Task: estimate the PBEsol result for Sr2Pt2InSi in P4mm, #99.
Answer: ΔEf -0.68 eV per atom

Q: What does vdW-DF3-opt1 give for ZrSiNbN3 in P3m1, #156?
A: The ΔEf is -1.13 eV per atom.